Computed values

Compound; Space group; Case; Functional; Remark; Result
Si2GeSn; P3m1; +3% biaxial strain in the (0001) plane, other dimensions held; PET-OMAD-S (machine-learned potential); -; "strain energy E_s 19.70 meV atom⁻¹; ⟨σ_∥⟩ (tension positive) 4.094 GPa"
zirconium nitride bromide (ZrNBr); -; 2D form, +2% in-plane biaxial strain; optB88-vdW; -; theoretical band gap E_g 1.61 eV
gallium vanadium nitride Ga3V3N8; P-6; -; PET-OMAD-S (machine-learned potential); without LO-TO splitting; top zone-centre optical mode 917 cm^-1
HfSn2SiO8; Cmmm; -1.5% (001) biaxial strain; PBEsol; -; cell volume per atom 10.8 A^3/atom